| Compound | Symmetry | System | Method | Remark | Result |
|---|---|---|---|---|---|
| Pb$_3$Sn$_2$SSe$_4$ | I4/mmm | neutral $\mathrm{Va_{Pb}}$ (next to 4 S and 2 Se), 30-atom cell, μ$_i$ = μ$_i$(pure element) | vdW-DF-cx | doubtful: it includes the strain energy of another functional's geometry | formation energy E$_f$ 2.0 eV |
| (001)-oriented GdVO$_3$ surface | Pnma | 5.3 Å thin film | DFT (PBEsol) | not the ground state | electronic density of states near the Fermi level (within about 0.2 eV) 0.949 states/eV per atom; spin polarisation in the vicinity of the Fermi level 10.43 %; highest spin moment of any atom 6.858 Bohr magnetons |
| Pt$_3$Ge$_2$Si$_2$ | P-1 | - | hybrid DFT (HSE06) | - | electronic density of states near the Fermi level (within about 0.4 eV) 0.244 states/eV per atom |
| ordered Hf$_{0.5}$Ti$_{2.5}$NbN$_4$ | I4/mmm | - | DFT (PBEsol) | - | electronic density of states near the Fermi level (within about 0.4 eV) 0.441 states/eV per atom |